Simulation summary

With LDA (VWN), we obtain for W5Au in Cmmm, No. 65 a calculated E_g of 0.00 eV. With DFT-PBEsol, we obtain for NbRuP in F-43m, No. 216 a Voigt-Reuss-Hill Poisson ratio ν_VRH of 0.347, a longitudinal sound speed in the polycrystalline material of 6.407 km/s, a S-wave velocity of the polycrystalline material of 3.098 km/s and an elastic-constant Debye temperature T_D of 410.1 K. With DFT-HSE06, we obtain for Sr2PdAgP2 in P-6m2 (remark: doubtful: it includes the strain energy of another functional's geometry) an enthalpy of formation of -0.96 eV/atom. Calculations on YSc2In3 in P4/mmm, No. 123 with vdW-DF-cx (remark: doubtful: it includes the strain energy of another functional's geometry) yield an enthalpy of formation of -0.49 eV/atom.